DFT results

crystal; space group; case; method; remark; result
hydroxylated monoclinic HfO2(-111), with 2.3 terminal OH and 2.3 bridging OH per nm²; -; "reaction O-H* + (O)2Hf(NMe2)2* → (O)3Hf(NMe2)* + HNMe2 (later ligand exchange; following O-H* + Hf(NMe2)4 → O-Hf(NMe2)3* + HNMe2 and then O-H* + O-Hf(NMe2)3* → (O)2Hf(NMe2)2* + HNMe2; the grafted Hf is bonded to four O of the surface), 1.31 nm² cell"; rev-vdW-DF2//r²SCAN+rVV10; "r2SCAN+rVV10 missed its lab check on barriers; may be largely strain; the path ends above the lowest product, and the step's own rise may be far lower"; overall barrier (largest rise from any state to a later one, desorption included) 1.82 eV
β-Ga2O3; C2/m; Mg on Ga's site next to N on O's site, charge +3, spin 1/2, on the O site with 3 Ga at a mean 1.91 Å and the Ga site with 6 O at a mean 2.00 Å, about C1 symmetry, nucleus: Mg with 5 O at 1.93 to 2.17 Å, part of the defect, 2.62 Å from the atom with the most spin; DD-PBE0 on HSE06 geometries; the isotropic part lacks core polarization; "isotropic ²⁵Mg hyperfine coupling a 0.61 MHz; axial ²⁵Mg hyperfine coupling b (A∥ = a + 2b) 0.16 MHz"
bare (111)-oriented platinum surface; -; O atom (bonded to Ru) of intact adsorbed RuO4, surface coverage 0.94 nm⁻²; r²SCAN ΔSCF on r²SCAN+rVV10 geometries; "not checked against measurements; a charge-transfer final state, so the main line may lie higher"; "core-level O 1s binding-energy shift (relative to O bonded to Ru in gaseous RuO4, after adding the adsorbate-free surface's work function) -4.50 eV; final-state (screening) part of the O 1s shift (relative to O bonded to Ru in gaseous RuO4, after adding the adsorbate-free surface's work function) -3.74 eV"
amorphous gallium zinc oxide with an atomic Ga:Zn ratio of 1:2; -; "Ga atom (neighbours O at 1.82, 1.84 and 1.86 Å; H at 1.68 Å; nearest metal Zn at 2.77 Å; 1.68 Å from the defect) at an O vacancy with one H 4.0 Å away (charge -1; as H on metal; the missing O was bonded to 1 Ga and 2 Zn; the metals nearest to the vacant site are Zn at 1.4 Å, Zn at 1.7 Å, Ga at 2.1 Å, Ga at 3.1 Å and Zn at 3.2 Å)"; r²SCAN; "such values missed their lab check; a learned potential made the glass; metals trap two of the electrons, and in HSE06 such forms are almost never as stable as charge +1"; "quadrupole coupling C_Q of ⁷¹Ga -11.6 MHz; field-gradient asymmetry η 0.71"
Ge; -; P_{Ge}–Bi_{Ge} pair, ground-state configuration in each charge state; DD-r²SCAN; -; "relaxation volume (charge 0) 12.5 Å³; slope of the formation energy with tensile biaxial strain in the (001) plane (charge 0) -75 meV/%; slope of the formation energy with tensile strain under uniaxial stress along [110] (charge 0, minimum over orientations) -62 meV/%; slope of the formation energy with tensile strain under uniaxial stress along [110] (charge 0, maximum over orientations) -12 meV/%"
SnS₂ (tin sulfide); P3̄m1, No. 164; mode I cleavage on (0001), 1T polytype, split across a 3.03 Å interplanar gap, sulfur exposed on both sides; r²SCAN+rVV10; -; longitudinal elastic stiffness along the plane's normal 27 GPa
wurtzite-structure ZnO with 8.33% of its cation sites occupied by Ca; -; (0001) film, +3% biaxial strain, one Zn₄₄Ca₄O₄₈ SQS, lowest-barrier unconstrained switching path found, 48 f.u.; HSE06 on r²SCAN+rVV10 geometries; -; computed band gap (at the transition state) 2.8 eV
amorphous phase of GeO₂; -; one He atom, static geometry at the minimum-energy site of one simulation cell, centre 2.9 Å from the closest atom of the guest-free glass, closest contact He···O = 2.93 Å; r²SCAN+rVV10; a learned potential made the glass; "Bader charge of He -0.01 e; largest displacement of an atom of the glass 0.07 Å; strain energy of the glass 0.00 eV"
TiAl; P4/mmm; free-standing 1.27 nm diameter [001] nanowire, indices of the four-atom cell, 32 atoms per repeat, as Al16Ti16; RPBE on rescaled r²SCAN geometries; -; "largest atomic magnetic moment 1.11 μB; lowest atomic magnetic moment (negative if opposed to the largest) -0.31 μB; net sum of the atomic magnetic moments (per 32-atom cell) 6.84 μB"
amorphous Ga-Zn oxide (Ga:Zn = 2:1); -; "Ga atom (neighbours O at 1.86, 1.87, 1.87 and 1.88 Å; nearest metal Zn at 2.83 Å; 4.24 Å from the defect) at an O vacancy holding one H (charge 0; as H on metal; the missing O was bonded to 2 Ga and 1 Zn; nearest metals Zn at 1.7 Å, Ga at 1.8 Å, Ga at 2.2 Å, Zn at 3.8 Å and Zn at 3.8 Å)"; LAK on r²SCAN geometries; "not checked against measurements; a learned potential made the glass; the structure isn't a minimum in HSE06; it may ionize in a larger cell; the isotropic part lacks core polarization; this form is never the stable one in HSE06"; "isotropic ⁶⁹Ga hyperfine coupling 133 MHz; principal ⁶⁹Ga hyperfine value (smallest in size) 130 MHz; principal ⁶⁹Ga hyperfine value (middle in size) 130 MHz; principal ⁶⁹Ga hyperfine value (largest in size) 140 MHz"
bond scission in Co(CH₂CHCH₂)(CO)₃* yielding Co(CH₂CHCH)(CO)₃* + H* on Si-terminated CoSi₂(111) after adsorption of an additional 16.1 Si atoms nm⁻²; -; A = 1.49 nm²; optB88-vdW//rev-vdW-DF2; "the same calculation in rev-vdW-DF2 missed its lab check on clean surfaces' barriers; the barrier may be too low, as DFT didn't follow the whole path; it binds differently on the clean surface"; energy of the transition state less that on the clean surface, both relative to the gas 0.02 eV
GaN (gallium nitride); P6₃mc, No. 186; interstitial Na atom at an edge-type threading dislocation (a-type), Burgers vector 1/3⟨11-20⟩, line along [0001], glide plane (1-100), core structure: 8 ring, one defect per 10.4 Å of line; HSE06 on r²SCAN geometries; "the same calculation in r2SCAN missed its lab check in Si; the clean core has a lower form, which was corrected for; the core shifts or is rebuilt, so it depends on the defects' spacing"; binding energy to the dislocation (positive if they attract, charge +1) 3.87 eV
GaSb (F-43m) with Be on 6.25% of the Ga sites (1.1×10²¹ cm⁻³); -; periodic array of neutral dopants, at the undoped r2SCAN+rVV10 lattice, no spin-orbit coupling; HSE06 on r²SCAN geometries; this method missed its lab check; "computed change in the band gap (undoped host with as many holes in jellium) -0.028 eV; rise of the absorption edge (undoped host with as many holes in jellium) 0.669 eV; optical effective mass (undoped host with as many holes in jellium) 0.349 m_e; unscreened plasma energy (undoped host with as many holes in jellium) 2.08 eV"
monoclinic ZrO₂; P2₁/c, No. 14; Si_{Zr}–Mg_{Zr} pair, charge -2, C1 symmetry, local vibrational mode: the 3rd highest of 3, mainly a stretch of O-Si; r²SCAN; "its lab check passed, but had no case like this; the structure may be metastable in r2SCAN"; "harmonic wavenumber 874 cm-1; harmonic wavenumber (³⁰Si in place of ²⁸Si at the defect's Si) 868 cm-1; harmonic wavenumber (¹⁸O in place of ¹⁶O at an O 1.65 Å from the defect's Si) 846 cm-1"
the aqueous oxidation of the Si-Si bond of Si(OH)2-Si on an edge of a ten-atom cage cut from silicon and capped with H, as on a (100) face (a cluster model of silicon) by ClO⁻; -; 3 further explicit waters, etchant at 1 mol/L, one-step oxidation; r²SCAN-D4/SMD//B3LYP-D4; "this method missed its lab check; the change with temperature is unreliable; only the oxidant's O transfer was searched, and its Cl transfer may be much faster"; log10 of the Eyring rate per bond in s⁻¹ (80 °C, 1 mol/L of etchant) 7.0
AlN with dual cation substitution by Zn (16.7%) and Ti (16.7%) in the layered-hexagonal (h-BN-type) phase, layers held planar; -; wz (0001) in-plane lattice, ε_∥ = +3%, 1 SQS, Al₃₂Zn₈Ti₈N₄₈; r²SCAN+rVV10; not checked against measurements; "lattice constant a 3.259 Å; lattice constant c 4.356 Å"